Computed values

## amorphous InGaZnO₄ (a-InGaZnO₄), O atom (bonded to 1 In and 3 Ga; 3.05 Å from the defect) at an O vacancy holding one H (charge -1; as H on metal; the missing O was bonded to 2 Ga and 1 Zn; nearest metals Zn at 1.6 Å, Ga at 1.8 Å, Ga at 1.9 Å, Zn at 3.2 Å and In at 3.3 Å)
LAK on r2SCAN geometries results
remark: such values missed their lab check; a learned potential made the glass; it may ionize in a larger cell; metals trap two of the electrons, and in HSE06 such forms are almost never as stable as charge +1
¹⁷O quadrupolar coupling constant C_Q: 3.08 MHz